We ran vdW-DF on tetragonal Ru2 S7 Sr3 (I4/mmm, No. 139) and found that its average DOS within approximately ±0.4 eV of the Fermi level is 0.851 states/eV per atom.
When Pt3AuSn8 (R-3) (at 6 GPa) is calculated with r2SCAN, the average DOS within approximately ±0.4 eV of the Fermi level is 0.456 states/eV per atom.
When tetragonal Cu3 Ni1 Ti12 (I4/mmm, No. 139) (uniaxial strain ∥ [110]: +1%) is calculated with PBEsol, the average DOS within approximately ±0.4 eV of the Fermi level is 1.047 states/eV per atom, the strain energy is 0.532 meV/atom and the σ_uniaxial (tensile > 0) is 1.033 GPa.
When tetragonal Mg1 Rh4 Ti1 Zn2 (I4̄m2, No. 119) is calculated with HSE06, the average DOS within approximately ±0.4 eV of the Fermi level is 0.303 states/eV per atom.
We ran PBEsol+SOC on tetragonal Fe2 Ni9 Pt1 (P4/mmm, No. 123) and found that its average DOS within approximately ±0.4 eV of the Fermi level is 1.079 states/eV per atom, its largest on-site spin moment is 2.830 μ_B and its maximum magnitude of the site-projected orbital moment is 0.083 μ_B.
When CaY3Al8 (R3m) (-3% biaxial strain in the (0001) plane, other dimensions held) is calculated with r²SCAN+rVV10, the average DOS within approximately ±0.4 eV of the Fermi level is 0.490 states/eV per atom.
We ran rev-vdW-DF2 on trigonal Hf3 Se7 Te3 Zr2 (P3m1, No. 156) and found that its average DOS within approximately ±0.4 eV of the Fermi level is 0.243 states/eV per atom.
When trigonal Bi1 Ir1 La1 O6 (P3̄1c, No. 163) (lattice parameters set to LaIrSbO₆ values) is calculated with r2SCAN, the average DOS within approximately ±0.4 eV of the Fermi level is 0.330 states/eV per atom, the spin polarization ratio near the Fermi energy is -65.54 % and the largest on-site spin moment is 0.672 μ_B.
When trigonal Au2 Bi1 Sn1 (P3m1, No. 156) is calculated with HSE06, the average DOS within approximately ±0.4 eV of the Fermi level is 0.340 states/eV per atom.
We ran PBEsol on orthorhombic Hg3 In2 Mg3 Tl1 Y3 (Imm2, No. 44) (shear strain of +2.25% between the [010] and [001] directions) and found that its average DOS within approximately ±0.4 eV of the Fermi level is 0.328 states/eV per atom, its strain energy is 0.948 meV/atom and its shearing stress is 0.601 GPa.
When trigonal Al3 Cu10 Ni1 (P3m1, No. 156) (at a pressure of 4 GPa) is calculated with vdW-DF3-opt1 (remark: doubtful), the average DOS within approximately ±0.4 eV of the Fermi level is 0.398 states/eV per atom.
We ran vdW-DF-cx on orthorhombic Re1 Te4 W1 (Pmmn, No. 59) and found that its average DOS within approximately ±0.4 eV of the Fermi level is 0.351 states/eV per atom.
We ran HSE06 on monoclinic Au2 Ni1 Pd3 Sn8 (Pm, No. 6) and found that its average DOS within approximately ±0.4 eV of the Fermi level is 0.306 states/eV per atom.
When orthorhombic Mn1 O8 Sn2 Ta1 (Imm2, No. 44) is calculated with r2SCAN, the average DOS within approximately ±0.4 eV of the Fermi level is 0.116 states/eV per atom, the spin polarization ratio near the Fermi energy is 99.98 %, the largest on-site spin moment is 3.766 μ_B and the energy relative to the ordered Cmmm structure is -2.650 meV/atom.
When trigonal Mo3 S2 Sn1 Te6 (P3m1, No. 156) is calculated with r2SCAN, the average DOS within approximately ±0.4 eV of the Fermi level is 0.239 states/eV per atom.
When Ag4SnSiS6 (Cm) is calculated with PBEsol, the average DOS within approximately ±0.4 eV of the Fermi level is 0.125 states/eV per atom.
When monoclinic C5 W3 Zr3 (Cm, No. 8) is calculated with vdW-DF-cx, the average DOS within approximately ±0.4 eV of the Fermi level is 0.378 states/eV per atom.
We ran r2SCAN on orthorhombic Bi3 O7 Si1 (C222₁, No. 20) (remark: doubtful: the average over energy may be far from the value at the Fermi level itself, and can even change the other way) and found that its average DOS within approximately ±0.4 eV of the Fermi level is 0.270 states/eV per atom.
We ran PBEsol on monoclinic Cd4 Cu2 O1 S5 (C2/m, No. 12) (at a pressure of 7.5 GPa) and found that its average DOS within approximately ±0.4 eV of the Fermi level is 0.265 states/eV per atom.
We ran r²SCAN+rVV10 on trigonal C6 Ge2 Si5 Sn3 (P3m1, No. 156) ((0001) biaxial strain, ε = +0.8%) and found that its average DOS within approximately ±0.4 eV of the Fermi level is 0.107 states/eV per atom, its strain energy is 1.642 meV/atom and its mean in-plane normal stress in the tension-positive convention is 2.376 GPa.
We ran MGGAC on orthorhombic Hf3 Nb1 O8 (Cmmm, No. 65) and found that its average DOS within approximately ±0.4 eV of the Fermi level is 0.409 states/eV per atom.
We ran r2SCAN on tetragonal Ir1 La2 O5 (I4/m, No. 87) ((100) biaxial strain, ε = -0.8%) and found that its average DOS within approximately ±0.4 eV of the Fermi level is 0.591 states/eV per atom, its strain energy is 1.480 meV/atom and its mean in-plane normal stress in the tension-positive convention is -1.952 GPa.
We ran TM on CuNiAl12 (R-3) and found that its average DOS within approximately ±0.4 eV of the Fermi level is 0.399 states/eV per atom.
When tetragonal F1 Ni1 O3 Sr2 (P4/nmm, No. 129) is calculated with PBEsol, the average DOS within approximately ±0.4 eV of the Fermi level is 0.314 states/eV per atom, the spin polarization ratio near the Fermi energy is 19.72 %, the Voigt–Reuss–Hill shear modulus is 53.61 GPa, the VRH Young's modulus is 139.0 GPa, the elastic stiffness c11 is 197.2 GPa and the elastic stiffness c12 is 82.41 GPa.